First-principles data

Within r2SCAN+rVV10, InIr4Te8 (No. 216) is found to have an In 5s orbital occupancy per atom of 1.2, a normalized first moment of the occupied In 5s projected density of states about EF of -6.20 eV, an In 5p orbital occupancy per atom of 1.8, an Ir 5d orbital occupancy per atom of 8.1, a normalized first moment of the occupied Ir 5d projected density of states about EF of -2.68 eV and a Te 5s orbital occupancy per atom of 1.8. Sn3AsP2 (No. 139) was studied in r²SCAN, where its Sn 5s orbital occupancy per atom equals 1.5, its normalized first moment of the occupied Sn 5s projected density of states about EF equals -6.90 eV, its Sn 5p orbital occupancy per atom equals 2.1, its As 4s orbital occupancy per atom equals 1.6, its normalized first moment of the occupied As 4s projected density of states about EF equals -10.99 eV and its As 4p orbital occupancy per atom equals 3.6. Within r²SCAN, MgIn3Ga (No. 2) is found to have an In 5s orbital occupancy per atom of 1.3, a normalized first moment of the occupied In 5s projected density of states about EF of -4.90 eV, an In 5p orbital occupancy per atom of 2.0, a normalized first moment of the occupied In 5p projected density of states about EF of -3.46 eV, a Ga 4s orbital occupancy per atom of 1.3 and a normalized first moment of the occupied Ga 4s projected density of states about EF of -5.91 eV. Ag3In2(PO4)3 (No. 15) was studied in r²SCAN, where its P 3p orbital occupancy per atom equals 1.1, its occupied P 3p band centre relative to the VBM equals -6.39 eV, its O 2p orbital occupancy per atom equals 5.0 and its occupied O 2p band centre relative to the VBM equals -4.23 eV. Y3Co2Sn4 (No. 12) was studied in r²SCAN, where its Y 4d orbital occupancy per atom equals 2.2, its normalized first moment of the occupied Y 4d projected density of states about EF equals -2.21 eV, its Co 3d orbital occupancy per atom equals 7.8, its normalized first moment of the occupied Co 3d projected density of states about EF equals -2.20 eV, its Sn 5s orbital occupancy per atom equals 1.4 and its normalized first moment of the occupied Sn 5s projected density of states about EF equals -7.88 eV. Ca4PdAu3 (No. 25) was studied in r²SCAN, where its Pd 4d orbital occupancy per atom equals 9.7, its normalized first moment of the occupied Pd 4d projected density of states about EF equals -2.63 eV, its Au 5d orbital occupancy per atom equals 9.8 and its normalized first moment of the occupied Au 5d projected density of states about EF equals -4.87 eV. Within r²SCAN, La2MnRh3Sn4 (No. 115) is found to have a Rh 4d orbital occupancy per atom of 8.5, a normalized first moment of the occupied Rh 4d projected density of states about EF of -2.25 eV, a Sn 5s orbital occupancy per atom of 1.3, a normalized first moment of the occupied Sn 5s projected density of states about EF of -7.76 eV, a Sn 5p orbital occupancy per atom of 2.8 and a normalized first moment of the occupied Sn 5p projected density of states about EF of -2.82 eV. RbLiIn2I8 (No. 147) was studied in r2SCAN+rVV10, where its Rb 4p orbital occupancy per atom equals 6.0, its occupied Rb 4p band centre relative to the VBM equals -10.25 eV, its In 5s orbital occupancy per atom equals 1.0, its occupied In 5s band centre relative to the VBM equals -5.67 eV, its In 5p orbital occupancy per atom equals 1.6 and its I 5p orbital occupancy per atom equals 5.3. PbPdBr6 (C2/c) was studied in r2SCAN+rVV10, where its Pb 6s orbital occupancy per atom equals 2.0, its occupied Pb 6s band centre relative to the VBM equals -6.51 eV, its Pb 6p orbital occupancy per atom equals 1.3, its Pd 4d orbital occupancy per atom equals 8.5, its occupied Pd 4d band centre relative to the VBM equals -3.48 eV and its Br 4p orbital occupancy per atom equals 5.2. Within r²SCAN, Pd4GeSi (Pnma) is found to have a Pd 4d orbital occupancy per atom of 9.3, a normalized first moment of the occupied Pd 4d projected density of states about EF of -3.56 eV, a Ge 4s orbital occupancy per atom of 1.4, a normalized first moment of the occupied Ge 4s projected density of states about EF of -9.24 eV, a Ge 4p orbital occupancy per atom of 2.7 and a normalized first moment of the occupied Ge 4p projected density of states about EF of -4.06 eV. (H3O)C2O2Cl3·5H2O (No. 2) was studied in r2SCAN+rVV10, where its Cl 3p orbital occupancy per atom equals 5.0 and its occupied Cl 3p band centre relative to the VBM equals -2.10 eV. TlGaCr2O8 (P-3m1) was studied in r²SCAN, where its Tl 6s orbital occupancy per atom equals 1.9, its occupied Tl 6s band centre relative to the VBM equals -1.68 eV, its Tl 6p orbital occupancy per atom equals 0.4, its occupied Tl 6p band centre relative to the VBM equals -2.76 eV, its Ga 4s orbital occupancy per atom equals 0.4 and its occupied Ga 4s band centre relative to the VBM equals -6.64 eV. Within r²SCAN, Ca5In2Ga2 (No. 64) is found to have a Ga 4p orbital occupancy per atom of 3.0 and a normalized first moment of the occupied Ga 4p projected density of states about EF of -1.40 eV. Na4MnGe2Se6 (C2) was studied in r²SCAN, where its Mn 3d orbital occupancy per atom equals 5.3, its occupied Mn 3d band centre relative to the VBM equals -2.62 eV, its Ge 4s orbital occupancy per atom equals 1.3, its occupied Ge 4s band centre relative to the VBM equals -9.29 eV, its Ge 4p orbital occupancy per atom equals 2.4 and its Se 4p orbital occupancy per atom equals 4.9. Within r²SCAN, NaNb13O33 (No. 12) is found to have a Nb 4d orbital occupancy per atom of 2.5, an occupied Nb 4d band centre relative to the VBM of -3.92 eV, an O 2p orbital occupancy per atom of 4.8 and an occupied O 2p band centre relative to the VBM of -2.64 eV. Within r²SCAN, La3NiCu2 (No. 62) is found to have a La 5d orbital occupancy per atom of 2.4, a normalized first moment of the occupied La 5d projected density of states about EF of -1.73 eV, a La 4f orbital occupancy per atom of 0.2, a normalized first moment of the occupied La 4f projected density of states about EF of -1.58 eV, a Ni 3d orbital occupancy per atom of 8.8 and a normalized first moment of the occupied Ni 3d projected density of states about EF of -1.88 eV. PdSbO4 (No. 13) was studied in r²SCAN, where its O 2p orbital occupancy per atom equals 5.0 and its occupied O 2p band centre relative to the VBM equals -4.32 eV. Within r²SCAN, Sr3InRhO6 (No. 167) is found to have an In 5s orbital occupancy per atom of 0.6, an occupied In 5s band centre relative to the VBM of -5.73 eV, an In 5p orbital occupancy per atom of 0.8, an occupied In 5p band centre relative to the VBM of -3.88 eV, a Rh 4d orbital occupancy per atom of 7.3 and an occupied Rh 4d band centre relative to the VBM of -2.30 eV. Within r²SCAN, Ba5Ge4 (C2/m) is found to have a Ba 5p orbital occupancy per atom of 6.0, a normalized first moment of the occupied Ba 5p projected density of states about EF of -14.27 eV, a Ge 4s orbital occupancy per atom of 1.6, a normalized first moment of the occupied Ge 4s projected density of states about EF of -7.87 eV, a Ge 4p orbital occupancy per atom of 3.7 and a normalized first moment of the occupied Ge 4p projected density of states about EF of -1.74 eV. Within r²SCAN, InTiSbO6 (No. 163) is found to have a Sb 5s orbital occupancy per atom of 0.7, an occupied Sb 5s band centre relative to the VBM of -7.57 eV, a Sb 5p orbital occupancy per atom of 1.0, an occupied Sb 5p band centre relative to the VBM of -4.33 eV, an O 2p orbital occupancy per atom of 5.0 and an occupied O 2p band centre relative to the VBM of -2.16 eV. Within r²SCAN, Zr8Co2Pd (No. 12) is found to have a Zr 4d orbital occupancy per atom of 3.1, a normalized first moment of the occupied Zr 4d projected density of states about EF of -1.85 eV, a Co 3d orbital occupancy per atom of 7.9, a normalized first moment of the occupied Co 3d projected density of states about EF of -2.13 eV, a Pd 4d orbital occupancy per atom of 9.2 and a normalized first moment of the occupied Pd 4d projected density of states about EF of -4.02 eV. Within r²SCAN, Mg2SnGeN4 (No. 31) is found to have a Ge 4p orbital occupancy per atom of 1.2, an occupied Ge 4p band centre relative to the VBM of -3.60 eV, a N 2p orbital occupancy per atom of 4.6 and an occupied N 2p band centre relative to the VBM of -2.11 eV. Li2TiTaIr2Ga2 (No. 115) was studied in r²SCAN, where its Ga 4s orbital occupancy per atom equals 1.2, its normalized first moment of the occupied Ga 4s projected density of states about EF equals -6.94 eV, its Ga 4p orbital occupancy per atom equals 2.7 and its normalized first moment of the occupied Ga 4p projected density of states about EF equals -2.82 eV. half-Heusler HoAuSn was studied in r²SCAN, where its Sn 5p orbital occupancy per atom equals 3.1 and its occupied Sn 5p band centre relative to the VBM equals -2.71 eV. Ac2HfP2N6 (No. 166) was studied in r²SCAN, where its Ac 6d orbital occupancy per atom equals 1.2, its occupied Ac 6d band centre relative to the VBM equals -3.19 eV, its Ac 5f orbital occupancy per atom equals 0.4, its occupied Ac 5f band centre relative to the VBM equals -2.88 eV, its Hf 5d orbital occupancy per atom equals 2.0 and its occupied Hf 5d band centre relative to the VBM equals -4.38 eV. Ni5PtAl6 (Cmmm) was studied in r²SCAN, where its Ni 3d orbital occupancy per atom equals 9.0, its normalized first moment of the occupied Ni 3d projected density of states about EF equals -2.33 eV, its Pt 5d orbital occupancy per atom equals 9.1, its normalized first moment of the occupied Pt 5d projected density of states about EF equals -4.88 eV, its Al 3p orbital occupancy per atom equals 2.4 and its normalized first moment of the occupied Al 3p projected density of states about EF equals -4.70 eV. C16H14CoN2O5 (No. 2) was studied in r2SCAN+rVV10, where its C 2p orbital occupancy per atom equals 2.5, its occupied C 2p band centre relative to the VBM equals -5.89 eV, its O 2p orbital occupancy per atom equals 4.8 and its occupied O 2p band centre relative to the VBM equals -4.35 eV. Within r2SCAN+rVV10, Au3ZrTe4 (No. 215) is found to have an Au 5d orbital occupancy per atom of 9.7, a normalized first moment of the occupied Au 5d projected density of states about EF of -4.30 eV, a Zr 4d orbital occupancy per atom of 3.1, a normalized first moment of the occupied Zr 4d projected density of states about EF of -2.29 eV, a Te 5s orbital occupancy per atom of 1.9 and a normalized first moment of the occupied Te 5s projected density of states about EF of -11.19 eV. ZrNi6In (No. 123) was studied in r²SCAN, where its In 5p orbital occupancy per atom equals 2.5 and its normalized first moment of the occupied In 5p projected density of states about EF equals -4.02 eV. RbAlTiO4 (No. 33) was studied in r²SCAN, where its O 2p orbital occupancy per atom equals 5.1 and its occupied O 2p band centre relative to the VBM equals -1.66 eV. Within r²SCAN, Sc3PtAl3Sn2 (No. 189) is found to have a Sn 5s orbital occupancy per atom of 1.3, a normalized first moment of the occupied Sn 5s projected density of states about EF of -8.50 eV, a Sn 5p orbital occupancy per atom of 3.2 and a normalized first moment of the occupied Sn 5p projected density of states about EF of -3.34 eV. Zr4Cu3As8 (No. 115) was studied in r²SCAN, where its As 4p orbital occupancy per atom equals 3.7 and its normalized first moment of the occupied As 4p projected density of states about EF equals -4.20 eV.